First-principles data

| compound | case | method | remark | ¹⁷O isotropic hfcc [MHz] | ¹⁷O hyperfine tensor eigenvalue closest to zero [MHz] | intermediate-magnitude principal component of the oxygen-17 hyperfine interaction [MHz] | oxygen-17 principal hyperfine parameter A of largest magnitude [MHz] |
|---|---|---|---|---|---|---|---|
| underdense amorphous InGaZnO4 of density 4.75 g/cm³ | O atom (neighbours Zn at 1.96 Å (which has 3 O), Zn at 2.03 Å (4 O), In at 2.18 Å (6 O), In at 2.37 Å (4 O); 3.49 Å from the defect) at an O vacancy (charge +1; the missing O was bonded to 3 In; nearest metals In at 2.0 Å, In at 2.3 Å, In at 2.4 Å, Ga at 3.3 Å and Ga at 3.7 Å) | HSE06 on r2SCAN geometries | not checked against measurements; a learned potential made the glass; this form is never the stable one in HSE06 | -65.9 | -52.3 | -52.5 | -92.9 |